Computed values

According to r2SCAN+rVV10, the reaction Si-O + NH3 → Si-NH2 + H-O of one molecule with one Si-O bond in amorphous Al2SiO5 (at one 1.61 Å bond picked as typical, with the attacked Si bonded to 4 O, and the leaving O to 1 Si and 1 Al at an angle of 150° to the bond, in the product) (remark: a learned potential made the glass; other bonds change too; the attacked bond doesn't fully break) has a Bader charge of the attacked Si of 3.23 e, a Bader charge of the leaving O of -1.54 e, a Bader charge of the molecule's N of -1.62 e and a Bader charge of the transferred H of 0.67 e.